DFT results

a-HfO2 (6.7 OH/nm²), reaction O-H* + HfCp(NMe2)3 → O-Hf(C5H5)(NMe2)2* + HNMe2 (HfCp(NMe2)3 = (cyclopentadienyl)tris(dimethylamido)hafnium) at a full inhibitor layer of octylphosphonic acid (bound by OctPO3H2 + OH* → PC8H17O3* + H* + H2O; 5.0 per nm²), less one molecule per cell,, 1.19 nm² supercell by ωB97M-V//r2SCAN+rVV10 (remark: not checked against measurements; from a constrained structure, not a true saddle; one patch of a glass that a learned potential made; the reference layer relaxed to a lower form) => energy of the transition state with respect to the separated reactants 6.48 eV, ΔE‡ (from the adsorbed state) 7.36 eV, change in transition-state energy on inhibition, inhibited minus uninhibited, most favourable site on each surface 8.29 eV
a-SiO2 (4.1 OH/nm²), reaction O-H* + HfCl4 → O-HfCl3* + HCl at a full inhibitor layer of phenylphosphonic acid (bound by PhPO3H2 + OH* → PC6H6O3* + H2O; 3.4 per nm²), less one molecule per cell,, 1.45 nm² supercell by ωB97M-V//r2SCAN+rVV10 (remark: not checked against measurements; one patch of a glass that a learned potential made; the slab has a lower form) => energy of the transition state with respect to the separated reactants -0.59 eV, ΔE‡ (from the adsorbed state) 1.41 eV, change in transition-state energy on inhibition, inhibited minus uninhibited, most favourable site on each surface 0.13 eV, reaction energy to the adsorbed products, relative to the separated reactants -0.65 eV, energy of the separated products relative to the separated reactants -0.83 eV